formula	case	theory	remark	quadrupole coupling C_Q of ¹⁷O [MHz]
amorphous InGaZnO4 (a-InGaZnO4)	O atom (bonded to 1 In and 2 Zn at 1.89 to 2.03 Å), quenched sample no. 4, free of defects	r²SCAN with semicore states	such values missed their lab check; a learned potential made the glass	5.45